Computed values

Task: estimate the optB88-vdW result for Ge2BiSbTe5 [R3m].
Answer: energy of formation -0.14 eV per atom

Task: estimate the PBEsol result for GeSc2SeTe3 [Imm2] (remark: without LO-TO splitting).
Answer: top optical phonon 232 cm⁻¹

Q: What does SevenNet-0 (machine-learned potential) give for MnCoPt [I4mm] (remark: doubtful: it relaxed to a cell whose proportions differ from the given one's by over 8%)?
A: The volume is 13.3 Å³ per atom.

Q: What does PBEsol give for MnRuCo2Pb2 [P-3m1] (uniaxially strained by +1.5% along [1-100])?
A: The calculated band gap is 0.00 eV.